otherwise adsorbate-free Si0.5Ge0.5(001) 2×1 surface, epitaxially strained to Si (−2.0%), reaction GeH2* → GeH* + H* (decomposition of an adsorbed fragment; the group's H moves to a surface Si atom that is two bonds from its site) bridging the two atoms of one dimer (Si and Si), 2.36 nm² simulation cell; rev-vdW-DF2//r²SCAN+rVV10 (remark: r2SCAN+rVV10 missed its lab check on barriers; one random arrangement of the alloy; the path was followed in a higher electronic state); reverse barrier 0.99 eV
unpassivated Ge(100) p(2×2) surface with buckled dimers, reaction TiCl3* → TiCl2* + Cl* (further dissociation; following TiCl4 → TiCl3* + Cl*; the grafted Ti is bonded to two Ge of the surface), 1.28 nm² simulation cell; RPBE//r²SCAN+rVV10 (remark: not checked against measurements; a spin crossing wasn't calculated; a state may be no true minimum); reverse barrier 0.49 eV
a-SiO2 with 4.1 OH/nm², reaction O-H* + O-AlBr2* → (O)2AlBr* + HBr (later ligand exchange; following O-H* + AlBr3 → O-AlBr2* + HBr; the grafted Al is bonded to one O and one OH of the surface), 1.45 nm² simulation cell; rev-vdW-DF2//r²SCAN+rVV10 (remark: r2SCAN+rVV10 missed its lab check on barriers; one patch of a glass that a learned potential made; other bonds change too); reverse barrier (from the adsorbed products) 0.34 eV; overall barrier (largest rise from any state to a later one, desorption included) 1.66 eV
β-Si3N4(0001) slab capped with 6.0 NH2/nm² and 6.0 NH/nm², etch step (*N)2(*NH)Zr(NH2) + HF(g) + H2O(g) → (*N)2(*NH)ZrF + H2O(g) + NH3(g) (HF replacing NH2, with H2O as the proton's relay; Zr in place of the reacting Si atom; the site also has a dative bond to *NH), lateral cell size: 1.50 nm²; r²SCAN+rVV10 (remark: this method missed its lab check on barriers; a barrierless path may exist; a higher saddle may lie on the way; the saddle covers only a later part of the step; the saddle covers only part of the step; the saddle may be that of another motion); reverse barrier (from the adsorbed products) 0.14 eV